{"formula": "Sr2TiMnO6", "sg": "P4/mmm, #123", "case": "+3% [110]/[001] shear strain", "xc": "LDA", "remark": "not the ground state", "net moment [μB per atom]": 0.30}